DFT results

formula & space group & theory & incompressibility [GPa] \\
\hline
hexagonal SrPd$_{3}$Ag$_{2}$ & P6/mmm & DFT-r2SCAN & 100 \\
orthorhombic CuMg$_{14}$FeO$_{16}$ & Pmmm & r²SCAN+U & 168 \\
tetragonal Ti$_{8}$Sb & I4/mmm & DFT-r2SCAN & 117 \\
cubic La$_{4}$MgPd & F$\bar{4}$3m & DFT-r2SCAN & 40 \\
monoclinic Pt$_{2}$O$_{2}$F$_{3}$ & C2/c & DFT-r2SCAN & 121 \\
Li9Al4 & C2/m & DFT-r2SCAN & 31 \\
Y6RhAg5 & Cmmm & DFT-r2SCAN & 77 \\
monoclinic CoNi$_{5}$ & C2/m & DFT-r2SCAN & 221 \\
orthorhombic Sc$_{3}$CoCu & Fmmm & DFT-r2SCAN & 82 \\
orthorhombic TlFeBr$_{3}$ & Pnma & r²SCAN+U+rVV10 & 28 \\
monoclinic Ba$_{3}$Si$_{2}$P$_{4}$ & C2/c & r²SCAN+rVV10 & 47 \\
orthorhombic MgAuAl$_{2}$ & Cmcm & DFT-r2SCAN & 96 \\
MoPd2Au2 & P-3m1 & DFT-r2SCAN & 175 \\
tetragonal TiNbCu$_{2}$Ge$_{4}$ & P4mm & DFT-r2SCAN & 140 \\
tetragonal HfTiMoPd & P4mm & DFT-r2SCAN & 167 \\
rhombohedral Ni$_{3}$Ge$_{2}$ & R$\bar{3}$m & DFT-r2SCAN & 163 \\
tetragonal CrPt$_{9}$Al$_{2}$ & P4/mmm & DFT-r2SCAN & 243 \\
Zr₂CoCuZn & P2₁/m & DFT-r2SCAN & 117 \\
triclinic CoTa$_{2}$F$_{12}$ & P$\bar{1}$ & r²SCAN+U+rVV10 & 25 \\
monoclinic SrZrSi$_{2}$O$_{7}$ & C2 & DFT-r2SCAN & 141 \\
tetragonal Ti$_{4}$MnIr$_{3}$ & I4/mmm & DFT-r2SCAN & 221 \\
perovskite mercury titanate & R$\bar{3}$c & DFT-r2SCAN & 205 \\
monoclinic KAu(IO$_{3}$)$_{4}$ & C2 & DFT-r2SCAN & 22 \\
monoclinic BiCrAsO$_{6}$ & C2 & r²SCAN+U & 157 \\